Simulation summary

the splitting of adsorbed Ta(NH$_{3}$)I$_{5}$ into adsorbed Ta(NH$_{2}$)I$_{5}$ and one hydrogen adatom on the nitrogen-terminated (10$\bar{1}$1) plane of epsilon-phase TaN was studied in RPBE//rev-vdW-DF2 (remark: further bonds break past the saddle), where its activation barrier relative to the adsorbed reactant equals 0.35 eV.